First-principles data

Crystal  Symmetry  Case  Theory  Remark  Result
BaTiO3  Amm2  neutral Ti vacancy, 30-atom cell  DFT-PBEsol  -  net magnetic moment of the simulation cell (spin only) 4 Bohr magnetons; maximum local spin moment 0.374 Bohr magnetons
WMo3S5Se3  Cm  Sb substituting for Mo (site 1 of 3), 1 in 6  DFT-PBE  -  net magnetic moment of the simulation cell (spin only) 0.999 Bohr magnetons; maximum local spin moment 0.303 Bohr magnetons
stannite-type Cu<sub>2</sub>HgSnSe<sub>4</sub>  -  Cu-site Mn (Mn<sub>Cu</sub>), x_Mn = 25%  DFT (LDA)  doubtful: the moment doesn't fit the electron count, so bands are partly filled on this k-mesh  net magnetic moment of the simulation cell (spin only) 4.397 Bohr magnetons; maximum local spin moment 3.912 Bohr magnetons
tetragonal HfSnSi<sub>2</sub>O<sub>8</sub>  I-4m2  Sn-site Sb (Sb<sub>Sn</sub>), substituted fraction x = 1/4  DFT-PBE  -  net magnetic moment of the simulation cell (spin only) 0.924 Bohr magnetons; maximum local spin moment 0.277 Bohr magnetons
trigonal HfZrSnSe<sub>6</sub>  P3m1  neutral Sn monovacancy (V<sub>Sn</sub>), 36-atom supercell  PBE+D3(BJ)  doubtful: the moment doesn't fit the electron count, so bands are partly filled on this k-mesh  net magnetic moment of the simulation cell (spin only) 1.556 Bohr magnetons; maximum local spin moment 0.176 Bohr magnetons
orthorhombic Y<sub>3</sub>Sc<sub>4</sub>InN<sub>8</sub>  Pmmm  neutral Y monovacancy (V<sub>Y</sub>) (site 2 of 3), 32-atom supercell  r2SCAN+rVV10  doubtful: the moment doesn't fit the electron count, so bands are partly filled on this k-mesh  net magnetic moment of the simulation cell (spin only) 2.88 Bohr magnetons; maximum local spin moment 0.424 Bohr magnetons
spinel MgRh<sub>2</sub>O<sub>4</sub>  -  Mg-site Au (Au<sub>Mg</sub>), substituted fraction x = 1/8  DFT-r2SCAN  doubtful  net magnetic moment of the simulation cell (spin only) 1 Bohr magnetons
Hf3Si3N8  R3  neutral N vacancy (next to 3 Si), 28-atom cell  DFT-r2SCAN  -  net magnetic moment of the simulation cell (spin only) 1 Bohr magnetons; maximum local spin moment 0.085 Bohr magnetons
hexagonal AsBr2RbSn2  #187  S substitutional on Br, 1-in-8 replacement  SCAN  doubtful: the moment doesn't fit the electron count, so bands are partly filled on this k-mesh  net magnetic moment of the simulation cell (spin only) 0.556 Bohr magnetons; maximum local spin moment 0.056 Bohr magnetons
beta-gallium mononitride  -  neutral N interstitial (N<sub>i</sub>), 32-atom supercell  PBE+D3(BJ)  -  net magnetic moment of the simulation cell (spin only) 1.074 Bohr magnetons; maximum local spin moment 0.181 Bohr magnetons
trigonal ordered Sn<sub>0.5</sub>Ge<sub>0.5</sub>  P3m1  Sn-site Mn (Mn<sub>Sn</sub>), substituted fraction x = 1/18  DFT-PBE  doubtful: the moment doesn't fit the electron count, so bands are partly filled on this k-mesh  net magnetic moment of the simulation cell (spin only) 3.64 Bohr magnetons; maximum local spin moment 3.456 Bohr magnetons
rutile magnesium difluoride  -  neutral F monovacancy (V<sub>F</sub>), 24-atom supercell at +1.5% (001) epitaxial strain  PBE+D3  -  net magnetic moment of the simulation cell (spin only) 1 Bohr magnetons; maximum local spin moment 0.039 Bohr magnetons